DFT results

compound, system, method, remark, Zr 3d chemical shift relative to the same atom in the absence of the defect [eV]
a-ZrO₂-coated a-Al₂O₃, Zr atom (bonded to 6 O at 2.04 to 2.24 Å; 3.6 Å from the defect's centre; 3.6 Å into the amorphous ZrO2 from the interface) at an O vacancy (charge 0; 4.2 Å into the amorphous ZrO2 from the interface) in a stack, HSE06 ΔSCF, atoms' shifts narrowly missed their lab check; one small model of the interface; includes a wider rearrangement of the stack, -0.67